hybrid DFT (HSE06) gives Ge substituting for Sb in Sc₂SbO₂ (space group I4/mmm) (1 out of 5) a substitution energy E_sub of 0.8 eV. r2SCAN+SOC predicts that Li substituting for Rh in Nb3Rh (space group Pm-3n) (1 in 8) has a substitution energy E_sub of 2.8 eV. MACE-MPA-0 (machine-learned potential) gives W substituting for Mo in Zr₂MoRh (space group P4/mmm) (1 out of 8) a substitution energy E_sub of 0.3 eV. DFT-PBEsol gives Hg substituting for Zn (next to 4 Ir and 6 Zn) in LaIr₄Zn₈ (space group C2/m) (1 out of 16) a substitution energy E_sub of 0.9 eV. SOGGA gives Hf substituting for Zr (site 4 of 4) in Zr₅Te₆ (space group P3̄m1) (1 out of 15) a substitution energy E_sub of 0.4 eV. DFT-PBEsol gives Cs substituting for Rb in Rb₂PdSe₂ (space group Immm) (1 out of 16) a substitution energy E_sub of 0.0 eV. vdW-DF3-opt1 predicts that Ag substituting for Au in ScAuSnS₂Se (space group Cmcm) (1 out of 6) (remark: doubtful: it includes the strain energy of another functional's geometry) has a substitution energy E_sub of 0.0 eV. r2SCAN+D4 predicts that As substituting for Te in KTlTe₂ (space group I4/mcm) (1 out of 16) has a substitution energy E_sub of 1.6 eV.